Task: estimate the PBEsol result for YSc₃Pt₄Bi₄ in P4̄3m.
Answer: energy of formation -0.98 eV per atom

Q: What does HSE06@PBE give for a 2D slab of In₃Se₂S in Cm (1-layer)?
A: The ionization potential is 6.56 eV.

Task: estimate the PBE result for Hf on a lattice site (HfAu) in bcc Au (site fraction 1/32).
Answer: density of states within about 0.4 eV of the Fermi level 0.250 states/eV per atom

Q: What does PW91 give for a (100) slab of TaAl₃ (t ≈ 8 Å, outermost Al atoms replaced with Ga)?
A: The density of states within about 0.2 eV of the Fermi level is 0.588 states/eV per atom.